Computed values

Calculations on monoclinic Sn₂GeSiO₈ in C2, monoclinic with SevenNet-0 (machine-learned potential) (remark: without LO-TO splitting) yield a highest phonon wavenumber at q = 0 (without LO–TO splitting) of 963 cm^-1. With r2SCAN, we obtain for tetragonal Al₂AsSb in P4/mmm, tetragonal (remark: without LO-TO splitting) a highest phonon wavenumber at q = 0 (without LO–TO splitting) of 276 cm^-1. Calculations on Al2PAs in Pmn21 with GFN1-xTB (tight binding) (remark: without LO-TO splitting) yield a highest phonon wavenumber at q = 0 (without LO–TO splitting) of 401 cm^-1. Calculations on trigonal GaAl₂Sb₃ in P3m1, trigonal (uniaxial [0001] strain of +1.2%) with PET-OMAD-S (machine-learned potential) (remark: without LO-TO splitting) yield a highest phonon wavenumber at q = 0 (without LO–TO splitting) of 315 cm^-1. With PET-OMat-S (machine-learned potential), we obtain for SnGe3 in P-3m1 (+0.8% biaxial strain in the (0001) plane) (remark: without LO-TO splitting) a highest phonon wavenumber at q = 0 (without LO–TO splitting) of 259 cm^-1. Calculations on tetragonal Fe₂PtNi₉ in P4/mmm, tetragonal with PET-OMat-S (machine-learned potential) (remark: without LO-TO splitting) yield a highest phonon wavenumber at q = 0 (without LO–TO splitting) of 277 cm^-1. In experiments on unstrained KTaO3 (cubic perovskite, Pm-3m), the highest zone-centre phonon is 838 cm⁻¹ (295 K, infrared reflectance). With PET-OMat-S (machine-learned potential), we obtain for KTaO3 in Pm-3m (-2% biaxial strain in the (001) plane) (remark: without LO-TO splitting) a highest phonon wavenumber at q = 0 (without LO–TO splitting) of 580 cm^-1. With PBE, we obtain for orthorhombic Cd₄S₃Se in Pmm2, orthorhombic (biaxial ε∥ = +1.6%, (001) plane) (remark: without LO-TO splitting) a highest phonon wavenumber at q = 0 (without LO–TO splitting) of 268 cm^-1.